Computed values

Within DFT (r2SCAN), Ta2RuFe3 (space group P63/mmc, No. 194) is found to have a lattice constant a of 4.868 Å and a lattice constant c of 8.164 Å.
Within PET-MAD-S 1.6 (machine-learned potential), Zr_Ti in Hf5TiN6 (space group P-6m2, No. 187) (substitution level 1/4) is found to have a substitution energy of -0.3 eV.